Calculated properties

| Compound | Symmetry | Case | Theory | Remark | Result |
|---|---|---|---|---|---|
| monoclinic HfO2 | - | nearest-neighbor N_O–C_O pair | PBE0 | a level of C_O–N_O may be missing | triple donor level (2+/3+) above Ev 3.25 eV; double donor level (+/2+) above Ev 3.59 eV; transition level (3−/+) above Ev 4.08 eV |
| CaSc2O4 | Cmcm | interstitial H | DD-RSH-CAM | - | transition level (−/+) above Ev 5.23 eV; transition level (−/+) below Ec 0.68 eV |
| CaGeO3 perovskite | Pnma | point defect Cl_O, Wyck. 4c, x/a = 0.49, y/b = 0.25, z/c = 0.57 | HSE06 hybrid DFT | - | donor level (0/+) above Ev 3.86 eV; donor level (0/+) below Ec 0.02 eV |
| orthorhombic SrNH | Pnma | point defect O_N | r2SCAN with HSE06 band edges | - | transition level (−/+) above Ev 2.06 eV; transition level (−/+) below Ec 1.12 eV |
| moskvinite-(Y) (KNa2YSi6O15) | - | point defect H_i | r2SCAN with HSE06 band edges | - | transition level (−/+) above Ev 4.54 eV; transition level (−/+) below Ec 2.17 eV |
| AgNb3O8 | Ibam | Co on Nb's site, site 8j at 0.24 0.23 0 | DD-RSH-CAM | further charges may be stable | acceptor level (−/0) above Ev 0.21 eV; acceptor level (−/0) below Ec 3.56 eV; double acceptor level (2−/−) above Ev 0.86 eV; double acceptor level (2−/−) below Ec 2.91 eV; triple acceptor level (3−/2−) above Ev 2.25 eV; triple acceptor level (3−/2−) below Ec 1.51 eV |
| cubic ordered Mg0.25Hg0.75S | P-43m | point defect V_S | HSE06 hybrid DFT | - | transition level (0/2+) above Ev 1.24 eV; transition level (0/2+) below Ec 0.13 eV |
| tetragonal Ba4Zr3O10 (barium zirconium oxide) | I4/mmm | point defect Ba_Zr, 4e site (0, 0, 0.14) | r2SCAN with HSE06 band edges | further charges may be stable | transition level (2−/0) above Ev 1.85 eV; transition level (2−/0) below Ec 2.83 eV |
| tetragonal La4Si2O7Se3 | I4_1/amd | point defect V_Se, site 4a: 0 0.75 0.12 | HSE06 hybrid DFT | further charges may be stable | double donor level (+/2+) above Ev 2.16 eV; double donor level (+/2+) below Ec 1.17 eV; donor level (0/+) above Ev 2.89 eV; donor level (0/+) below Ec 0.44 eV |
| orthorhombic Cu3PSe2S2 | Pmn2_1 | point defect H_i | HSE06 hybrid DFT | - | transition level (−/+) above Ev 0.77 eV; transition level (−/+) below Ec 0.81 eV |
| monoclinic ordered BeGeAs1.5P0.5 | C2 | point defect Ni_Ge | r2SCAN with HSE06 band edges | - | acceptor level (−/0) above Ev 0.43 eV; acceptor level (−/0) below Ec 0.90 eV; double acceptor level (2−/−) above Ev 1.06 eV; double acceptor level (2−/−) below Ec 0.27 eV |
| sapphire (Al2O3) | - | nearest-neighbor Mg_Al–Ca_Al pair | HSE06 hybrid DFT | the host may rearrange around Ca_Al–Mg_Al(+1) | donor level (0/+) above Ev 0.62 eV; donor level (0/+) below Ec 7.48 eV |
| MgS2O7 | P-1 | Li on Mg's site, site 1a at 0 0 0 | DD-RSH-CAM | further charges may be stable | acceptor level (−/0) above Ev 3.14 eV; acceptor level (−/0) below Ec 8.30 eV |
| monoclinic SrCa4P8 (strontium calcium phosphide) | C2/m | point defect Si_P, Wyckoff position 4i (0.45, 0, 0.34) | HSE06 hybrid DFT | - | donor level (0/+) above Ev 0.05 eV; donor level (0/+) below Ec 1.82 eV; acceptor level (−/0) above Ev 0.05 eV; acceptor level (−/0) below Ec 1.82 eV |
| half-Heusler ScPdSb | F-43m | Sn on Sb's site | HSE06 hybrid DFT | - | acceptor level (−/0) above Ev 0.02 eV; acceptor level (−/0) below Ec 0.45 eV |
| stannite Cu2HgSiTe4 | I-42m | F on Te's site | r2SCAN+rVV10 with HSE06 band edges | - | transition level (−/+) above Ev 0.69 eV; transition level (−/+) below Ec 0.15 eV |